DFT results

1. molybdenum–rhodium neutral-atom pair in isolation, lowest electronic state found, relative to the separate atoms: scalar-relativistic LDA (remark: not checked against measurements) V(r = 1.3 Å) 35.11 eV, V(r = 1.4 Å) 18.24 eV, V(r = 1.5 Å) 8.000 eV, V(r = 1.6 Å) 1.929 eV, V(r = 1.8 Å) -3.441 eV, V(r = 2 Å) -4.739 eV
2. S–S pair (neutral atoms, isolated), lowest electronic state found, relative to the separate atoms: scalar-relativistic LDA (remark: not checked against measurements) V(r = 1 Å) 67.46 eV, V(r = 1.1 Å) 40.53 eV, V(r = 1.2 Å) 22.43 eV, V(r = 1.3 Å) 10.74 eV, V(r = 1.4 Å) 3.412 eV, V(r = 1.5 Å) -1.053 eV
3. an isolated pair of neutral F and Sb atoms, lowest electronic state found, relative to the separate atoms: scalar-relativistic PBE0 (remark: not checked against measurements) V(r = 1.1 Å) 43.22 eV, V(r = 1.2 Å) 23.76 eV, V(r = 1.3 Å) 11.84 eV, V(r = 1.4 Å) 4.659 eV, V(r = 1.5 Å) 0.419 eV, V(r = 1.6 Å) -2.005 eV
4. helium–osmium neutral-atom pair in isolation, lowest electronic state found, relative to the separate atoms: scalar-relativistic PBE0 (remark: not checked against measurements) V(r = 0.35 Å) 687.7 eV, V(r = 0.4 Å) 485.4 eV, V(r = 0.45 Å) 348.9 eV, V(r = 0.5 Å) 254.6 eV
5. an isolated pair of neutral C and Re atoms, lowest electronic state found, relative to the separate atoms: scalar-relativistic MP2 (remark: not checked against measurements) V(r = 0.5 Å) 681.2 eV, V(r = 0.6 Å) 377.4 eV, V(r = 0.7 Å) 214.6 eV
6. helium–rubidium neutral-atom pair in isolation, lowest electronic state found, relative to the separate atoms: scalar-relativistic Hartree-Fock (remark: not checked against measurements) V(r = 0.07 Å) 8900.2 eV, V(r = 0.1 Å) 5218.1 eV, V(r = 0.125 Å) 3631.3 eV, V(r = 0.15 Å) 2636.9 eV, V(r = 0.2 Å) 1518.3 eV, V(r = 0.25 Å) 962.1 eV
7. helium–lanthanum neutral-atom pair in isolation, lowest electronic state found, relative to the separate atoms: scalar-relativistic CCSD(T) (remark: not checked against measurements) V(r = 1.4 Å) 7.298 eV, V(r = 1.5 Å) 5.062 eV, V(r = 1.6 Å) 3.485 eV, V(r = 1.8 Å) 1.644 eV, V(r = 2 Å) 0.815 eV, V(r = 2.2 Å) 0.463 eV
8. ruthenium–palladium neutral-atom pair in isolation, lowest electronic state found, relative to the separate atoms: scalar-relativistic PBE0 (remark: not checked against measurements) V(r = 0.8 Å) 553.0 eV, V(r = 0.9 Å) 324.6 eV, V(r = 1 Å) 195.6 eV, V(r = 1.1 Å) 120.1 eV, V(r = 1.2 Å) 74.54 eV, V(r = 1.3 Å) 46.49 eV